{"compound": "BaPbCl4", "space_group": "P4/mmm", "method": "v2-sregTM", "hole conductivity effective mass (directional harmonic mean) [m₀]": 1.533}
{"compound": "Zn4SSe3", "space_group": "P3m1", "system": "(11-20) facet, 9.8 Å thin film", "method": "PBEsol+D3(BJ)", "remark": "doubtful: it includes the strain energy of another functional's geometry", "surface energy γ [J/m^2]": 0.7}
{"compound": "K4H3F", "space_group": "I4/mmm", "system": "(100) facet, 13.7 Å thin film", "method": "rMS-RPBEl", "ionization energy [eV]": 3.8}
{"compound": "Mg3Hf2TaN6", "space_group": "C2/m", "system": "neutral point defect V_Hf, pure-element reservoirs, 36-atom supercell", "method": "r2SCAN+rVV10", "remark": "doubtful: it includes the strain energy of another functional's geometry", "formation energy [eV]": 5.7}
{"compound": "Ta2NbFe9", "space_group": "R-3m", "method": "DFT-PBEsol", "mean density of states in a window of roughly ±0.4 eV centred on EF [states/eV per atom]": 1.216, "spin polarisation of the electronic states near the Fermi level [%]": -9.27, "maximum local spin moment [μB]": 1.542}
{"compound": "Au5Ag6Ga", "space_group": "C2/m", "system": "neutral Ag-on-Au antisite (next to 6 Ag, 4 Au and 2 Ga), 36-atom cell, from the pure elements", "method": "DFT-PBEsol", "formation energy [eV]": 0.0}
{"compound": "MgPt3O8", "space_group": "R-3m", "system": "neutral point defect Pt_Mg, supercell size: 48 atoms", "method": "r2SCAN+D3(BJ)-ATM", "M_tot per cell [μB]": 2.003, "maximum local spin moment [μB]": 0.094}
{"compound": "SrAl2As2", "space_group": "P63/mmc", "system": "(11-20) surface, 4.0 Å film", "method": "PBEsol+D3(BJ)", "ionization energy [eV]": 3.3}
{"compound": "Lu6TeO12", "space_group": "R-3", "method": "SOGGA11", "CBM effective mass [m₀]": 0.71}
{"compound": "In2TiO5", "space_group": "Cmcm", "system": "neutral point defect V_O (4-fold site), supercell size: 32 atoms", "method": "DFT-r2SCAN", "calculated largest eigenvalue gap in the neighborhood of the Fermi level [eV]": 1.717, "calculated highest occupied to lowest unoccupied eigenvalue gap [eV]": 1.717}
{"compound": "In4GaAs4Sb", "space_group": "Imm2", "system": "(100) facet, 8.6 Å thin film", "method": "DFT-r2SCAN", "EA [eV]": 4.0}
{"compound": "InGa7P5As3", "space_group": "Pm", "method": "r2SCAN+D3(BJ)", "calculated largest eigenvalue gap in the neighborhood of the Fermi level [eV]": 1.406, "calculated highest occupied to lowest unoccupied eigenvalue gap [eV]": 1.406}
{"compound": "NbWCo4", "space_group": "F-43m", "method": "r2SCAN+rVV10", "mean density of states in a window of roughly ±0.4 eV centred on EF [states/eV per atom]": 1.020, "spin polarisation of the electronic states near the Fermi level [%]": -16.02, "maximum local spin moment [μB]": 1.771}
{"compound": "Mg3PdZn", "system": "(110)-oriented film, ~9 Å thick, indexed on the ordered crystal's axes", "method": "DFT-r2SCAN", "mean density of states in a window of roughly ±0.2 eV centred on EF [states/eV per atom]": 0.387}
{"compound": "InAl2P2Sb", "space_group": "I-4m2", "system": "(100) facet, 4.1 Å thin film", "method": "DFT-PBEsol", "ionization energy [eV]": 5.0}
{"compound": "Fr2Pd3Te4", "space_group": "Fmmm", "system": "(110) surface, 6.0 Å film", "method": "DFT-r2SCAN", "surface energy γ [J/m^2]": 0.5}